Simulation summary

Task: estimate the r²SCAN result for Ru on C's site in C (Fd-3m) (charge +1, 1 unpaired electron) (remark: rough, as its electronic state depends on the k-points; sensitive to a small gap between the defect's levels).
Answer: radial force constant k$_r$ between Ru and each of its 4 nearest C neighbours 30.1 eV/Å²